DFT results

At the PBEsol level, the band of the symmetric C-H stretch of CH2 bonded to C and N (2 modes per cell) at the reacting site before the step O-H* + (O)2Hf(NEtMe)2* → (O)3Hf(NEtMe)* + HNEtMe (earlier: Hf(NEtMe)4 binds at O-H and loses NEtMe as HNEtMe, then the grafted group loses NEtMe as HNEtMe to another O-H) on amorphous SiO2 surface with 4.1 OH groups per nm² (cell area 1.5 nm²) (remark: not checked against measurements; one small patch, and a learned potential made the glass) shows an infrared intensity (per cell, field normal to the surface) of 52 km/mol.
At the r²SCAN+rVV10 level, the band of the symmetric B-H stretch of BH2 bonded to Ge (one mode per cell) at the reacting site after the step BH3(g) → BH2* + H* (at neighbouring atoms of two dimers in one row (bare Si and bare Ge)) on clean Si(001)-(2×1) surface (cell area 2.4 nm²) (remark: not checked against measurements; the product may have lower forms) shows an infrared intensity (per cell, field normal to the surface) of 18 km/mol.
At the r²SCAN+rVV10 level, the band of the antisymmetric Sn-O stretch of O bonded to Hf and three Sn (the higher in wavenumber of 2 such; one mode per cell) at the reacting site after the step HfCl4 → HfCl3* + Cl* on bare rutile SnO2(110) (1.3 nm² cell) (remark: not checked against measurements; the product may have lower forms; less sure, as it couples to atoms that were held) shows an infrared intensity (per cell, field normal to the surface) of 26 km/mol.
At the rev-vdW-DF2 level, the band of the rock of CH3 bonded to Ga and Mo (the lower in wavenumber of 2 such; one mode per cell) at the reacting site after the step GaMe3 → GaMe2* + Me* on pristine Mo(110) slab (cell area 1.1 nm²) (remark: not checked against measurements; the product may have lower forms) shows an infrared intensity (per cell, field normal to the surface) of 2.3 km/mol.
According to rev-vdW-DF2, the band of the rock of CH3 bonded to Si (the highest in wavenumber of 3 such; 2 modes per cell) at the reacting site before the step O-H* + O-SiMe2(NMe2)* → (O)2SiMe2* + HNMe2 (earlier: SiMe2(NMe2)2 binds at O-H and loses NMe2 as HNMe2) on amorphous InGaZnO4 surface with 6.9 OH groups per nm² (cell area 1.2 nm²) (remark: not checked against measurements; one small patch, and a learned potential made the glass) has an infrared intensity (per cell, field normal to the surface) of 0.4 km/mol.
At the PBEsol level, the band of the symmetric N-H stretch of weakly hydrogen-bonded NH2 bonded to Si (one mode per cell) at the reacting site before the step N-H* + B2H6 → N-B2H5* + H2 on β-Si3N4(0001) with 6.0 NH2 and 6.0 NH per nm² (1.5 nm² cell) (remark: not checked against measurements; rough, from few k-points) shows an infrared intensity (per cell, summed over both in-plane directions) of 230 km/mol.
According to PBEsol, the band of the Ge-H stretch of GeH bonded to three Ge (the higher in wavenumber of 2 such; 2 modes per cell) at the reacting site after the step Ge-H* + SiMe3(NMe2) → Ge-SiMe3* + HNMe2 on Ge(111) slab with a single H atom adsorbed on every top-layer atom (cell area 1.2 nm²) (remark: not checked against measurements; the product may have lower forms) has an infrared intensity (per cell, field normal to the surface) of 36 km/mol.
At the rev-vdW-DF2 level, the band of the O-C stretch of CH3 bonded to O (one mode per cell) at the reacting site after the step MeOH → OMe* + H* (MeOH dissociates at a bond to H) on Ru(0001), with a quarter layer of O in hcp hollows (2×2) (1.0 nm² cell) (remark: not checked against measurements; the product may have lower forms) shows an infrared intensity (per cell, field normal to the surface) of 53 km/mol.
At the r²SCAN+rVV10 level, the band of the wag of CH2 bonded to C and Ir (one mode per cell) at the reacting site after the step Pt(MeCp)Me3 → C9H15Pt* + H* (Pt(MeCp)Me3 dissociates at a C-H bond of the ring's methyl) on p(2×2)-O on Ir(111) at a quarter monolayer in fcc hollows (cell area 1.0 nm²) (remark: not checked against measurements; the product may have lower forms) shows an infrared intensity (per cell, field normal to the surface) of 0.2 km/mol.
At the PBEsol level, the band of the skeletal bend at Mo bonded to four F and three O (mixed with the Mo-F stretch of F bonded to Hf and Mo; skeletal bend at Hf bonded to two F and six O; one mode per cell) at the reacting site after the step O-MoF5* + H2O → O-MoF4(OH)* + HF (earlier: MoF6 binds at O-H and loses F as HF) on hydroxyl-terminated monoclinic HfO2(-111) with 2.3 terminal and 2.3 bridged OH per nm² (cell area 1.3 nm²) (remark: not checked against measurements; other bonds also changed, which the equation doesn't show; the product may have lower forms; less sure, as it couples to atoms that were held) shows an infrared intensity (per cell, field normal to the surface) of 0.4 km/mol.
According to PBEsol, the band of the rock of CH3 bonded to Si (the highest in wavenumber of 4 such; 3 modes per cell) at the reacting site after the step SiMe3Cl → SiMe3* + Cl* on adsorbate-free (0001) surface of the α polymorph of Al2O3 (cell area 1.4 nm²) (remark: not checked against measurements; other bonds also changed, which the equation doesn't show; the product may have lower forms) has an infrared intensity (per cell, field normal to the surface) of 65 km/mol.
According to rev-vdW-DF2, the band of the torsion of OH2 bonded to Al (mixed with the Al-O stretch of OH bonded to Al; one mode per cell) on AlN(0001) with 0.75 ML OH and 0.25 ML H2O on the top-layer Al atoms (cell area 1.0 nm²) (remark: not checked against measurements; the slab has an unscreened polarization field) has an infrared intensity (per cell, field normal to the surface) of 30 km/mol.
At the r²SCAN+rVV10 level, the band of the less bonded S-H stretch of hydrogen-bonded SH2 bonded to Zn (2 modes per cell) at the reacting site before the step S-H* + MoO2Cl2 → S-MoO2Cl* + HCl on zincblende ZnS(110) surface with one H2S adsorbed per surface Zn atom and 1/3 of the molecules dissociated to SH + H (cell area 1.2 nm²) (remark: not checked against measurements) shows an infrared intensity (per cell, field normal to the surface) of 0.2 km/mol.
According to PBEsol, the band of the antisymmetric C-H stretch of CH3 bonded to In (4 modes per cell) at the reacting site after the step InMe3 → InMe2* + Me* on pristine Rh(111) slab (cell area 1.0 nm²) (remark: not checked against measurements; the product may have lower forms) has an infrared intensity (per cell, field normal to the surface) of 2.8 km/mol.
According to r²SCAN+rVV10, the band of the Si-O stretch of O bonded to Hf and Si (one mode per cell) at the reacting site after the step O-H* + Hf(NMe2)4 → O-Hf(NMe2)3* + HNMe2 on (0001) face of 4H-SiC with each surface silicon capped by a single OH group (cell area 1.0 nm²) (remark: not checked against measurements; an idealized termination; the product may have lower forms) has an infrared intensity (per cell, field normal to the surface) of 57 km/mol.
According to PBEsol, the band of the Zr-O stretch of OH bonded to two Zr (mixed with the bend of OH bonded to two Zr; one mode per cell) at the reacting site after the step O-H* + MoO2Cl2 → O-MoO2Cl* + HCl on OH-terminated monoclinic ZrO2(001) (7.5 bridging OH nm⁻²) (cell area 1.1 nm²) (remark: not checked against measurements; the product may have lower forms; less sure, as it couples to atoms that were held; rough, from few k-points) has an infrared intensity (per cell, summed over both in-plane directions) of 500 km/mol.